Calculated properties

With r2SCAN, we obtain for Co5HfSc2B2 (P4/mbm) an average net Bader charge per Sc atom of 1.58 e, an average net Bader charge per Hf atom of 1.32 e, an average net Bader charge per Co atom of -0.66 e and an average net Bader charge per B atom of -0.58 e. With r2SCAN, we obtain for Sm2Bi2Ti3O12 (I4/mmm) an average net Bader charge per Sm atom of 2.23 e, an average net Bader charge per Bi atom of 1.98 e, an average net Bader charge per Ti atom of 2.33 e and an average net Bader charge per O atom of -1.28 e. With r²SCAN+rVV10, we obtain for Ga2RbCsI8 (R-3) an average net Bader charge per Cs atom of 0.85 e, an average net Bader charge per Rb atom of 0.84 e, an average net Bader charge per Ga atom of 1.06 e and an average net Bader charge per I atom of -0.48 e. With r²SCAN+rVV10, we obtain for Nd7AsBr12 (R-3) an average net Bader charge per Nd atom of 1.63 e, an average net Bader charge per As atom of -2.25 e and an average net Bader charge per Br atom of -0.76 e.